Simulation summary

With SevenNet-0 (machine-learned potential), we obtain for PbHf3C3Sn (P3m1) (at 6 GPa) (remark: doubtful: it relaxed to a cell whose proportions differ from the given one's by over 8%) a volume per atom of 18.4 Å3/atom.
With LDA, we obtain for MgZn2Se3 (P3m1) an electron effective mass m* of 0.11 mₑ.
Calculations on ordered InP0.75Sb0.25 (P3m1) with PBE (remark: without LO-TO splitting) yield a highest-frequency Γ mode without LO–TO splitting of 304 cm-1.
Calculations on YInGaN3 (C2/m) (at 3 GPa) with LAK yield a reciprocal of the direction-averaged inverse hole effective mass of 0.691 mₑ.
Calculations on NaSnP (P6_3mc) (+3% biaxial strain in the (10-10) plane) with PBE (remark: doubtful) yield a static dielectric constant ε_0 of 17.4.
Calculations on B2 MgLa (Pm-3m) with PBEsol yield a C44 of 39.34 GPa, a Voigt-Reuss-Hill Poisson ratio ν_VRH of 0.253, a longitudinal acoustic velocity (polycrystalline average) of 3.801 km/s, a polycrystalline transverse sound velocity of 2.186 km/s and a Debye temperature derived from elastic moduli of 232.9 K.
With PET-OMat-S (machine-learned potential), we obtain for Ni2AlGe (Fm-3m) (remark: without LO-TO splitting) a highest-frequency Γ mode without LO–TO splitting of 284 cm-1.
Calculations on Ga2PN (Ima2) (C2 order) with PBE+D3 (remark: doubtful: it includes the strain energy of another functional's geometry) yield a ΔE vs. P-4m2 order of 17.76 meV/atom.
Calculations on ordered W0.25Mo0.75S2 (Cm) with PBE+D3(BJ) yield a volume per atom of 17.2 Å3/atom.
Calculations on rocksalt PbTe with PBEsol yield a Hill shear modulus of 27.57 GPa, a Hill-averaged Young's modulus of 68.74 GPa, a C11 of 126.9 GPa, a C12 of 4.40 GPa and a C44 of 15.08 GPa. In the lab, it shows a shear modulus of 22.6 GPa, a Young's modulus of 56.9 GPa, a C11 of 108 GPa (NaCl structure, single crystal, 298 K, ultrasonic), a C12 of 7.68 GPa (rock salt, single crystal) and a C44 of 13.43 GPa (rock salt, 300 K).
Calculations on Nb5N6 (P63/mcm) (-3% biaxial strain in the (0001) plane) with r2SCAN yield a lattice strain Δd/d_0 of the (0001) planes of 1.793 %.
Calculations on CuZr (Pm-3m) (+0.8% uniaxial strain along [110]) with PBEsol yield a volume per atom of 16.7 Å3/atom.
Calculations on YGaAl2N4 (P3m1) with PBE yield a volume per atom of 12.7 Å3/atom.
With PBEsol, we obtain for Cd3B2Ge3C2 (P-6m2) (at 4.5 GPa) a volume per atom of 14.7 Å3/atom.
With PBEsol, we obtain for a sheet of MoSTe a unit-cell parameter a of 3.314 Å, a nearest-neighbor distance averaged over all atoms of 2.507 Å and a thickness t measured between outermost atomic centres of 3.369 Å.
Calculations on TiAl3-type NbGa3 with PBEsol yield a unit-cell parameter a of 3.781 Å, a unit-cell edge length c of 8.689 Å, a mass per unit volume of 8.075 g/cc and a nearest-neighbor distance averaged over all atoms of 2.674 Å. When it is measured, a = 3.79, c = 8.731 Å (D022).
Calculations on GeTi2O6 (C222) with r2SCAN (remark: doubtful: it includes the strain energy of another functional's geometry) yield an E_form of -2.70 eV atom⁻¹.
Calculations on TaZr2NbO8 (P-4m2) (at 2.5 GPa) with PET-OMat-S (machine-learned potential) yield a volume per atom of 11.0 Å3/atom.
With RPBE, we obtain for RuNiCuAl (P4mm) (-2% uniaxial strain along [001]) a N(E) within ~0.2 eV of E_F of 1.080 states/eV per atom, a Fermi velocity averaged over the Fermi surface of 2.436 10⁵ m/s, a ΔE vs. the undeformed cell of 1.574 meV/atom and a uniaxial tensile stress (negative in compression) of -2.061 GPa.
With PBE+U, we obtain for CoZnV4O8 (I-4) a unit-cell parameter a of 6.085 Å and a unit-cell edge length c of 8.476 Å.
With r2SCAN, we obtain for ordered Hf0.5Zr0.5O2 (I4_1/a) an energy relative to the C2/m phase of -1.70 meV/atom.
Calculations on V3S4 (C2/m) with r2SCAN yield a N(E) within ~0.2 eV of E_F of 0.284 states/eV per atom, a spin polarization near the Fermi level of 23.52 % and a largest local spin magnetic moment μ_spin of 1.837 μ_B.
With PET-OMAD-S (machine-learned potential), we obtain for SnSi2 (I-4m2) (-2.25% biaxial strain in the (001) plane) a ΔE vs. the undeformed cell of 8.007 meV/atom and a mean biaxial stress (tension positive) of -2.388 GPa.
With LDA, we obtain for PbGeSSe (Amm2) a theoretical minimum direct energy gap of 0.748 eV.
Calculations on SbPbPO6 (P312) (on the lattice of SbPbAsO6) with PBEsol0 yield a theoretical bandgap of 3.89 eV.
With MACE-MPA-0 (machine-learned potential), we obtain for MgZrBi2 (R-3m) (-1% uniaxial strain along [0001]) a volume per atom of 27.5 Å3/atom.
With PBE, we obtain for Nb2O5 (P21/m) (remark: doubtful: it includes the strain energy of another functional's geometry) an energy relative to the C2/c phase of 47.66 meV/atom.
With LDA, we obtain for Au2AgSn3 (R-3c) (remark: doubtful: it includes the strain energy of another functional's geometry) an E_form of -0.16 eV atom⁻¹.
Calculations on antifluorite K2O (-0.8% uniaxial strain along [111]) with PBE0@PBE yield a theoretical bandgap of 4.09 eV.
Calculations on CuAgCr2Ti2S8 (Imm2) (+2% uniaxial strain along [100]) with r2SCAN yield a magnetic moment per atom of 0.43 Bohr magnetons per atom.
Calculations on B5N2P3 (Imm2) with LDA yield a theoretical bandgap of 0.63 eV.
With SevenNet-l3i5 (machine-learned potential), we obtain for K2ReF4Cl2 (P4/mmm) (at 1.5 GPa) a volume per atom of 20.2 Å3/atom.